Calculations on Hf on Si's site next to a vacancy of O in α-quartz SiO2 (P3221) (charge +1, spin 1/2, about C1 symmetry, nucleus: O with 1 Si at 1.62 Å and 1 Hf at 1.88 Å, 4.02 Å from the atom with the most spin) with HSE06 (remark: this charge is never the stable one) yield an isotropic ¹⁷O HFCC of -3.44 MHz, an A_dip(¹⁷O) (A∥ = A_iso + 2A_dip) of -0.49 MHz, an oxygen-17 quadrupole coupling constant (QCC) of -3.17 MHz, a quadrupole asymmetry parameter of 0.36, a N↑ − N↓ in the atom's Voronoi cell of 0.002 electrons and an integrated p spin density inside the atomic PAW sphere of -0.002 electrons.
With r2SCAN on HSE06 geometries, we obtain for the H–Si complex (H_i–Si_Hf) in m-hafnium oxide (charge 0, spin 1/2, about C1 symmetry, nucleus: O with 3 Hf at 2.06 to 2.16 Å, 2.85 Å from the atom with the most spin) (remark: this charge is never the stable one; in a test radical the isotropic part was over 25% off the all-electron value) an isotropic ¹⁷O HFCC of -21.8 MHz and an A_dip(¹⁷O) (A∥ = A_iso + 2A_dip) of -3.19 MHz.
Calculations on interstitial O next to interstitial O in alpha-Al2O3 (R-3c) (charge +2, spin 1, about C1 symmetry, nucleus: O with 1 O at 1.38 Å and 2 Al at 1.83 to 1.87 Å, 3.19 Å from the atom with the most spin) with HSE06 yield an isotropic ¹⁷O HFCC of -1.47 MHz, an A_dip(¹⁷O) (A∥ = A_iso + 2A_dip) of -7.13 MHz, an oxygen-17 quadrupole coupling constant (QCC) of -18.8 MHz, a quadrupole asymmetry parameter of 0.41, a N↑ − N↓ in the atom's Voronoi cell of 0.050 electrons and a Ns↑ − Ns↓ in the atom's PAW sphere of 0.001 electrons.